| Formula | Space group | Case | Theory | Remark | Result |
|---|---|---|---|---|---|
| Ba3SrCa2W2O12 | P1, no. 1 | - | HSE06 | - | ε_∞ 3.93; refractive index 1.98; birefringence δ 0.007; optical reflectivity at photon energies below E_g 0.109; electronic polarizability α_e 34.5 Å³ per formula unit |
| HfP2Se6 | R3, no. 146 | at 300 K | r²SCAN+rVV10 | - | frequency ω at which the normalized cumulative κ_L reaches 50% 30 cm^-1; frequency ω at which the normalized cumulative κ_L reaches 90% 57 cm^-1 |
| L21 ScPd2Ga | - | - | r²SCAN | has imaginary modes | softest phonon mode frequency (negative if unstable) -27 cm^-1; maximum phonon frequency 256 cm^-1 |
| ScSi4B18C | C2/m, no. 12 | - | r²SCAN with spin–orbit coupling | The undoped crystal's own electrons and holes change the coefficient by 10 μV/K or more up to 10¹⁸ per cm³ at 900 K, and the second set's often at heavier doping and lower temperature too. Those values hang on the gap, and on giving electrons and holes the same relaxation time. r2SCAN usually makes a gap too narrow | Seebeck coefficient along the most conductive principal axis at 600 K without doping 127 uV/K; Seebeck coefficient along the most conductive principal axis at 900 K without doping 58 uV/K; thermoelectric power of the undoped crystal along its second-best conducting axis at 600 K 299 uV/K; thermoelectric power of the undoped crystal along its second-best conducting axis at 900 K 237 uV/K; thermoelectric power of the undoped crystal along its least conducting principal axis at 600 K 84 uV/K; thermoelectric power of the undoped crystal along its least conducting principal axis at 900 K 162 uV/K |
| NaClO4·H2O | C2/c, no. 15 | - | HSE06 | - | ε_∞ 2.02; refractive index 1.42; birefringence δ 0.028; optical reflectivity at photon energies below E_g 0.030; electronic polarizability α_e 6.60 Å³ per formula unit |
| Mo2SeS3 | P3m1, no. 156 | - | r²SCAN+rVV10 and r²SCAN | - | strongest infrared line wavenumber 357 cm^-1; intensity of the strongest infrared line 48.0 km/mol; total IR intensity 115 km/mol; wavenumber of the highest-lying longitudinal polar phonon 467 cm^-1 |
| Y2MgZrO6 | P21/c, no. 14 | at 600 K | r²SCAN | - | Λ_median of heat-carrying phonons 10 nm; median group velocity v_g of the heat carriers 3.4 km/s; τ_median of heat-conducting phonons 2.8 ps |
| Ca2AuAs | Fm-3m | at 300 K | r²SCAN | - | 100 × F_cubic/F_harmonic at classical thermal displacements 24; 4ph percentage of the scattering rate of heat-carrying modes 14; percentage contribution of tunneling to thermal conductivity 13 |